Simulation summary

compound & symmetry & theory & result \\
\hline
AlRu$_{4}$Ge$_{3}$ & P4/mmm & DFT-r2SCAN & N_4d(E$_{F}$) of Ru in states/(eV·Ru atom) 0.25; N_3p(E$_{F}$) of Al in states/(eV·Al atom) 0.081; N_4s(E$_{F}$) of Ge in states/(eV·Ge atom) 0.050; N_4p(E$_{F}$) of Ge in states/(eV·Ge atom) 0.075 \\
Cu$_{4}$Pd$_{3}$Ni & Immm & DFT-r2SCAN & N_3d(E$_{F}$) of Ni in states/(eV·Ni atom) 1.83; N_4d(E$_{F}$) of Pd in states/(eV·Pd atom) 0.50; N_3d(E$_{F}$) of Cu in states/(eV·Cu atom) 0.17 \\
ScPdCuIn & F-43m & DFT-r2SCAN & N_3d(E$_{F}$) of Sc in states/(eV·Sc atom) 0.91; N_4d(E$_{F}$) of Pd in states/(eV·Pd atom) 0.24; N_3d(E$_{F}$) of Cu in states/(eV·Cu atom) 0.13; N_5s(E$_{F}$) of In in states/(eV·In atom) 0.031; N_5p(E$_{F}$) of In in states/(eV·In atom) 0.52 \\
ThRhH6 & R-3m & DFT-r2SCAN & N_6d(E$_{F}$) of Th in states/(eV·Th atom) 0.50; N_5f(E$_{F}$) of Th in states/(eV·Th atom) 0.50; N_4d(E$_{F}$) of Rh in states/(eV·Rh atom) 0.63; N_1s(E$_{F}$) of H in states/(eV·H atom) 0.045 \\
CoTi$_{3}$ & I$\bar{4}$2m & DFT-r2SCAN & N_3d(E$_{F}$) of Ti in states/(eV·Ti atom) 1.04; N_3d(E$_{F}$) of Co in states/(eV·Co atom) 0.45 \\
CrMn$_{3}$Mg$_{2}$S$_{8}$ & C2/m & DFT-r2SCAN & N_3d(E$_{F}$) of Mn in states/(eV·Mn atom) 0.31; N_3d(E$_{F}$) of Cr in states/(eV·Cr atom) 0.061; N_3p(E$_{F}$) of S in states/(eV·S atom) 0.20 \\
Al$_{3}$CrY$_{3}$Ge$_{2}$ & P$\bar{6}$2m & DFT-r2SCAN & N_4d(E$_{F}$) of Y in states/(eV·Y atom) 0.29; N_3d(E$_{F}$) of Cr in states/(eV·Cr atom) 0.43; N_3p(E$_{F}$) of Al in states/(eV·Al atom) 0.099; N_4s(E$_{F}$) of Ge in states/(eV·Ge atom) 0.012; N_4p(E$_{F}$) of Ge in states/(eV·Ge atom) 0.068 \\
SnRh$_{2}$Y$_{3}$ & P4/mmm & DFT-r2SCAN & N_4d(E$_{F}$) of Y in states/(eV·Y atom) 0.42; N_4d(E$_{F}$) of Rh in states/(eV·Rh atom) 0.34; N_5s(E$_{F}$) of Sn in states/(eV·Sn atom) 0.037; N_5p(E$_{F}$) of Sn in states/(eV·Sn atom) 0.29 \\
TaHfMg$_{2}$N$_{4}$ & P2/m & DFT-r2SCAN & N_5d(E$_{F}$) of Hf in states/(eV·Hf atom) 0.29; N_5d(E$_{F}$) of Ta in states/(eV·Ta atom) 0.78; N_2p(E$_{F}$) of N in states/(eV·N atom) 0.10 \\
Y$_{5}$SrS$_{6}$ & C2/m & DFT-r2SCAN & N_4d(E$_{F}$) of Sr in states/(eV·Sr atom) 0.31; N_4d(E$_{F}$) of Y in states/(eV·Y atom) 0.74; N_3p(E$_{F}$) of S in states/(eV·S atom) 0.067 \\
Fe$_{5}$Hf$_{4}$Sc & P4/mmm & DFT-r2SCAN & N_3d(E$_{F}$) of Sc in states/(eV·Sc atom) 0.13; N_5d(E$_{F}$) of Hf in states/(eV·Hf atom) 0.091; N_3d(E$_{F}$) of Fe in states/(eV·Fe atom) 0.20 \\
Al$_{4}$Ag$_{7}$Mg & P$\bar{3}$m1 & DFT-r2SCAN & N_4d(E$_{F}$) of Ag in states/(eV·Ag atom) 0.038; N_3p(E$_{F}$) of Al in states/(eV·Al atom) 0.33 \\
Ti5Ru4Pd & P4/mmm & DFT-r2SCAN & N_3d(E$_{F}$) of Ti in states/(eV·Ti atom) 0.91; N_4d(E$_{F}$) of Ru in states/(eV·Ru atom) 0.25; N_4d(E$_{F}$) of Pd in states/(eV·Pd atom) 0.67 \\
Ag$_{4}$Ba$_{3}$As$_{4}$ & Immm & r2SCAN+rVV10 & N_5d(E$_{F}$) of Ba in states/(eV·Ba atom) 0.11; N_4d(E$_{F}$) of Ag in states/(eV·Ag atom) 0.029; N_4s(E$_{F}$) of As in states/(eV·As atom) 0.012; N_4p(E$_{F}$) of As in states/(eV·As atom) 0.17 \\
Hf$_{2}$O & Pnnm & DFT-r2SCAN & N_5d(E$_{F}$) of Hf in states/(eV·Hf atom) 0.31; N_2p(E$_{F}$) of O in states/(eV·O atom) 0.035 \\
AlMnSc$_{2}$ & P4/mmm & DFT-r2SCAN & N_3d(E$_{F}$) of Sc in states/(eV·Sc atom) 0.71; N_3d(E$_{F}$) of Mn in states/(eV·Mn atom) 0.81; N_3p(E$_{F}$) of Al in states/(eV·Al atom) 0.28 \\